Computed values

AgHg₂Ga (R3m, #160) by HSE06 (remark: without LO-TO splitting) → top zone-centre optical mode 143 cm⁻¹
NiAg7 (Fm-3m) by SevenNet-l3i5 (machine-learned potential) (remark: without LO-TO splitting) → top zone-centre optical mode 186 cm⁻¹
CsKSe (P4₂/mmc, #131) by SG4 → second-order elastic constant C13 8.72 GPa, second-order elastic constant C33 25.21 GPa, second-order elastic constant C44 3.27 GPa, Poisson's ratio (Voigt–Reuss–Hill average) 0.340, speed of sound (longitudinal, polycrystalline) 2.581 km s⁻¹, speed of sound (shear waves, polycrystal) 1.272 km s⁻¹
chalcopyrite silver aluminum selenide, under uniaxial strain of -1% in the [100] direction by HSE06 → theoretical smallest valence-to-conduction band gap at the same k-point 2.324 eV; vs lab value: unstrained AgAlSe2 (chalcopyrite, I-42d): band gap 2.55 eV
SbInSe2Te (Cm) by rVV10 → polycrystalline shear modulus in the Voigt-Reuss-Hill approximation 14.90 GPa, E_Hill 39.17 GPa, Poisson's ratio (Voigt–Reuss–Hill average) 0.315
KInS₂ (I-4m2, #119) by AK13 → harmonic average of the effective mass of holes over crystal directions 1.799 m0
Lu3AlO (Pm-3m) by OFR2 → atomic volume 18.8 Å³/atom
magnesium boron nitride (P4/mmm, #123), under uniaxial strain of -2.4% in the [001] direction by PBEsol (remark: without LO-TO splitting) → top zone-centre optical mode 1760 cm⁻¹